PBEsol run on Ca3ZnAl3Ge2 [P-62m] finished: average volume per atom = 20.3 Å³ per atom
r²SCAN run on Ag1 Ge1 Si2 Sr2 [No. 69], aluminum substituting for silicon (Al_Si), 1 in 8 finished: a-axis length = 8.593 angstrom, cell length b = 9.239 angstrom, cell length c = 14.87 angstrom, mean dopant–neighbour distance over the 3 closest atoms = 2.471 angstrom, per-atom volume change ΔV/V0 = 1.026 %
MS-PBEl run on CaCu2Al2 [P4/nmm], (100) surface, 4.1 Å film finished: WF = 3.45 eV
N12 run on Ir1 Mg2 Nb1(110) surface [No. 216], 9.0 Å film finished: WF = 3.71 eV